{"formula": "hexagonal calcium monophosphide", "sg": "#189", "case": "Se dopant on a P site (Se_{P}), 4h site at (1/3, 2/3, 0.2)", "xc": "r2SCAN with HSE06 band edges", "remark": "further charges may be stable", "unpaired electrons (charge 0)": 1, "unpaired electrons (charge -1)": 0.00}
{"formula": "orthorhombic InLa3Te2", "sg": "#71", "case": "(103) slab, InLa3Te2-terminated, with InLa3Te2 beneath", "xc": "r2SCAN+rVV10", "work function [eV]": 3.28}
{"formula": "zinc-blende InP", "sg": "F-43m", "case": "C on P's site next to Cd on In's site", "xc": "HSE06", "remark": "C_P–Cd_In can rearrange into a lower defect", "metastable transition level above valence band (+1/0) [eV]": 0.17, "metastable transition level below conduction band (+1/0) [eV]": 1.18}
{"formula": "orthorhombic HgBaSe2", "sg": "#26", "case": "F dopant on a Se site (F_{Se}), 2b site (0.5, 0.02, 0.28), under growth conditions most favorable to the defect", "xc": "r2SCAN+rVV10 with HSE06 band edges", "formation energy with Fermi level in mid gap [eV]": 1.06}
{"formula": "La2MgNiO6", "sg": "R-3", "xc": "r²SCAN", "volume [Å³/atom]": 11.4}
{"formula": "triclinic CaSi2B2O8", "sg": "#2", "case": "(100) slab, O-terminated, with SiO beneath, from the bulk band edges", "xc": "HSE06", "electron affinity [eV]": 0.92}
{"formula": "corundum-type Nb2Mg4O9", "case": "O interstitial (O_{i}), under the most favorable growth conditions for the defect", "xc": "r2SCAN with HSE06 band edges", "formation energy with Fermi level in mid gap [eV]": 2.85}
{"formula": "thortveitite-type scandium pyrosilicate", "case": "N dopant on an O site (N_{O}), Wyckoff position 4i (0.39, 0, 0.72)", "xc": "HSE06", "remark": "further charges may be stable", "transition level above valence band (0/-1) [eV]": 2.94, "transition level below conduction band (0/-1) [eV]": 3.45}
{"formula": "orthorhombic CoMnAs", "sg": "#62", "case": "(001) slab, Mn-terminated, with As beneath", "xc": "r²SCAN", "outer atoms move out from slab middle (Mn) [Å]": -0.11}
{"formula": "monoclinic RhTeAt", "sg": "#12", "xc": "r2SCAN+rVV10", "energy above hull [meV/atom]": 6, "density [g/cm³]": 8.39, "formation energy with spin-orbit coupling [eV/atom]": -0.268, "states at Fermi level with spin-orbit coupling [per eV per atom]": 0.15}
{"formula": "trigonal caesium bismuth bromide", "sg": "#164", "case": "Sn dopant on a Bi site (Sn_{Bi})", "xc": "HSE06", "transition level above valence band (+1/0) [eV]": 1.45, "transition level below conduction band (+1/0) [eV]": 1.68, "transition level above valence band (0/-1) [eV]": 1.56, "transition level below conduction band (0/-1) [eV]": 1.57}
{"formula": "gallium monoarsenide", "case": "interstitial Zn (Zn_{i}) diffusion, neutral charge state", "xc": "HSE06", "migration barrier (in all three dimensions) [eV]": 1.34}
{"formula": "InAlO3", "sg": "#167", "case": "disordered solid solution", "xc": "r²SCAN", "mixing energy [meV/atom]": 103.1, "interaction parameter [eV per shared site]": 1.031, "density [g/cm³]": 5.96, "volume above Vegard's law [%]": 0.9}
{"formula": "zinc monoxide", "case": "interstitial Ru (Ru_{i}) diffusion, 3+ charge state, unpaired electrons: 1", "xc": "HSE06", "remark": "The search reached its limit of time before it had tried every likely hop, so a lower path is likelier than usual", "migration barrier (in all three dimensions) [eV]": 1.52}
{"formula": "orthorhombic Zr4C3O", "sg": "#65", "case": "(110) slab, terminated by a half-occupied layer of CO, with 2 Zr beneath", "xc": "r²SCAN", "outer atoms move out from slab middle (C) [Å]": -0.28, "outer atoms move out from slab middle (O) [Å]": -0.35}
{"formula": "elemental silicon", "case": "diffusion of Si-site Se via Si vacancies, neutral charge state, unpaired electrons: 2", "xc": "RPA+ on HSE06's orbitals", "remark": "If the spin changes on the way, to 0 unpaired electrons, the barrier in r2SCAN could be as low as 2.00 eV; If the spin changes on the way, to 0 unpaired electrons, the barrier in HSE06 could be as low as 2.01 eV; HSE06's own value at that k-point differs by 0.33 eV from that with the cell's usual sampling, so the defect's levels disperse or its state differs; The program warned of gap_may_close and lost_moment; this method missed its lab check", "migration barrier (in all three dimensions) [eV]": 2.09}